Calculated properties

formula & symmetry & case & method & remark & result \\
\hline
monoclinic HfO2 & P21/c & S on O's site next to interstitial F, charge -1, on the O site with 3 Hf at 2.04 to 2.14 Å, atom: S with 4 Hf at 2.41 to 2.73 Å, 1 F at 2.61 Å and 9 O at 2.61 to 3.06 Å, part of the defect & HSE06 ΔSCF on r2SCAN geometries & such values missed their lab check, which had only other elements & ΔEB(S 2p) relative to S_O (q = 0) -0.32 eV \\
molybdenite (MoS2) & P63/mmc & O_S defect, 2H polytype, at the measured lattice, charge 0, atom: S with 3 Mo at 2.39 to 2.40 Å, 4.1 Å from the defect & r2SCAN ΔSCF & such values missed their lab check, which had only other elements & S 2p core-level shift (CLS) referenced to the ideal bulk crystal 0.07 eV; S 2p initial-state CLS vs. defect-free bulk 0.05 eV; screening contribution to the S 2p binding-energy shift with respect to the pristine crystal 0.02 eV \\
tungstenite (WS2) & P63/mmc & Se_S defect, 2H polytype, at the measured lattice, charge 0, atom: S with 3 W at 2.40 Å, 3.4 Å from the defect & PBEsol ΔSCF on r2SCAN geometries & such values missed their lab check, which had only other elements & S 2p core-level shift (CLS) referenced to the ideal bulk crystal 0.03 eV \\
monoclinic Ga2O3 & - & O_i–S_O center, charge 0, on the O site with 3 Ga at 1.84 to 1.94 Å, atom: S with 1 O at 1.55 Å and 3 Ga at 2.25 to 2.30 Å, part of the defect & HSE06 ΔSCF on r2SCAN geometries & such values missed their lab check, which had only other elements & ΔEB(S 2p) relative to S_O (q = 0) 2.57 eV \\
c-Si & - & S_Si–N_Si center, charge +1, atom: S with 3 Si at 2.31 Å, part of the defect & PBEsol ΔSCF on r2SCAN geometries & such values missed their lab check, which had only other elements; one k-point can split like atoms by about 0.3 eV; less sure, as charge may have moved towards the hole & ΔEB(S 2p) relative to S_Si (q = 0) 0.41 eV \\
amorphous SiO2 on monolayer MoS2 & - & S atom (bonded to 3 Mo at 2.39 Å; 2.8 Å from the defect's centre; 1.5 Å into the monolayer MoS2 from the interface) at an O dangling bond (backed by one Si) (charge -1; 0.7 Å into the amorphous SiO2 from the interface) in a stack & r2SCAN ΔSCF on HSE06+D3(BJ) geometries & atoms' shifts narrowly missed their lab check; one small model of the interface & EB(S 2p, with defect) − EB(S 2p, same atom without defect) -0.63 eV \\
alpha-quartz SiO2 & P3221 & S_O–Ga_Si center, charge +1, atom: S with 1 O at 1.65 Å, 1 Si at 2.25 Å and 1 Ga at 2.34 Å, part of the defect & PBEsol ΔSCF on r2SCAN geometries & such values missed their lab check, which had only other elements & ΔEB(S 2p) relative to S_O (q = 0) 3.68 eV \\